Calculated properties

- a-InGaZnO (In:Ga:Zn = 2:1:2), O atom (neighbours Ga at 1.88 Å (which has 4 O), In at 2.06 Å (5 O), In at 2.30 Å (6 O); 2.24 Å from the defect) at an O vacancy (charge +2; the missing O was bonded to 2 In and 1 Ga; nearest metals Ga at 2.0 Å, In at 2.2 Å, In at 2.5 Å, Ga at 3.3 Å and Zn at 3.6 Å), spectral broadening 1 eV, measured ZnO peak used as the energy calibration standard: r²SCAN with half a core hole (remark: not checked against measurements; a learned potential made the glass; includes a lasting rearrangement of the glass) peak cross-section of the O K-edge absorption (1st of 6 peaks) 0.81 Mb, peak cross-section of the O K-edge absorption (2nd of 6 peaks) 0.85 Mb, peak cross-section of the O K-edge absorption (3rd of 6 peaks) 0.85 Mb, peak cross-section of the O K-edge absorption (4th of 6 peaks) 0.66 Mb, peak cross-section of the O K-edge absorption (5th of 6 peaks) 0.65 Mb, peak cross-section of the O K-edge absorption (6th of 6 peaks) 0.42 Mb
- a-InGaZnO (In:Ga:Zn = 3:2:1), O atom (neighbours Zn at 1.95 Å (which has 5 O), In at 2.15 Å (5 O), In at 2.17 Å (5 O), In at 2.22 Å (6 O)), quenched sample no. 8, free of defects, convolved with a 1 eV broadening function, energies calibrated on the observed peak of ZnO: LAK with a full core hole on r²SCAN geometries (remark: not checked against measurements; a learned potential made the glass) peak cross-section of the O K-edge absorption (1st of 2 peaks) 1.08 Mb, peak cross-section of the O K-edge absorption (2nd of 2 peaks) 0.89 Mb
- amorphous In-Ga-Zn oxide (In:Ga:Zn = 2:1:1), O atom (neighbours Ga at 1.83 Å (which has 4 O), Ga at 1.91 Å (5 O), In at 2.07 Å (6 O)), defect-free, quenched sample 6, 1 eV broadening, energy scale calibrated to ZnO's measured peak: r²SCAN with half a core hole (remark: not checked against measurements; a learned potential made the glass) peak cross-section of the O K-edge absorption (1st of 2 peaks) 1.39 Mb, peak cross-section of the O K-edge absorption (2nd of 2 peaks) 0.84 Mb
- amorphous oxide of In and Ga in the atomic ratio 1:5, O atom (neighbours Ga at 1.84 Å (which has 4 O), Ga at 1.85 Å (5 O), Ga at 1.95 Å (5 O)), quenched sample no. 2, free of defects, convolved with a 1 eV broadening function, energies calibrated on the observed peak of ZnO: LAK with a full core hole on r²SCAN geometries (remark: not checked against measurements; a learned potential made the glass) peak cross-section of the O K-edge absorption (1st of 3 peaks) 1.30 Mb, peak cross-section of the O K-edge absorption (2nd of 3 peaks) 0.86 Mb, peak cross-section of the O K-edge absorption (3rd of 3 peaks) 0.47 Mb
- a-InGaZnO (In:Ga:Zn = 10:1:1), mean spectrum of 56 random O atoms, pristine, broadened by 1 eV, energies aligned to the experimental peak of ZnO: LAK with a full core hole on r²SCAN geometries (remark: not checked against measurements; a learned potential made the glass) peak cross-section of the O K-edge absorption (1st of 2 peaks) 0.90 Mb, peak cross-section of the O K-edge absorption (2nd of 2 peaks) 0.67 Mb
- a-InGaZnO (In:Ga:Zn = 2:3:1), O atom (neighbours Ga at 1.85 Å (which has 4 O), In at 2.09 Å (5 O), In at 2.14 Å (4 O); 2.57 Å from the defect) at an O vacancy (charge +2; the missing O was bonded to 3 In; nearest metals In at 2.2 Å, In at 2.4 Å, In at 2.7 Å, Ga at 2.8 Å and Zn at 3.3 Å), spectral broadening 1 eV, measured ZnO peak used as the energy calibration standard: LAK with a full core hole on r²SCAN geometries (remark: not checked against measurements; a learned potential made the glass) peak cross-section of the O K-edge absorption (1st of 4 peaks) 1.03 Mb, peak cross-section of the O K-edge absorption (2nd of 4 peaks) 0.81 Mb, peak cross-section of the O K-edge absorption (3rd of 4 peaks) 0.80 Mb, peak cross-section of the O K-edge absorption (4th of 4 peaks) 0.58 Mb
- amorphous Ga-Zn oxide (Ga:Zn = 1:2), O atom (neighbours Zn at 1.94 Å (which has 4 O), Zn at 1.95 Å (4 O), Zn at 1.96 Å (4 O), Zn at 2.10 Å (5 O)), defect-free, quenched sample 3, 1 eV broadening, energy scale calibrated to ZnO's measured peak: r²SCAN with a full core hole (remark: not checked against measurements; a learned potential made the glass) peak cross-section of the O K-edge absorption (1st of 2 peaks) 1.15 Mb, peak cross-section of the O K-edge absorption (2nd of 2 peaks) 0.44 Mb
- amorphous In-Ga oxide (In:Ga = 2:1), O atom (neighbours Ga at 1.95 Å (which has 6 O), Ga at 1.96 Å (5 O), In at 2.14 Å (6 O), Ga at 2.27 Å (5 O)), defect-free, quenched sample 2, 1 eV broadening, energy scale calibrated to ZnO's measured peak: r²SCAN with half a core hole (remark: not checked against measurements; a learned potential made the glass) peak cross-section of the O K-edge absorption (1st of 3 peaks) 0.68 Mb, peak cross-section of the O K-edge absorption (2nd of 3 peaks) 1.04 Mb, peak cross-section of the O K-edge absorption (3rd of 3 peaks) 1.12 Mb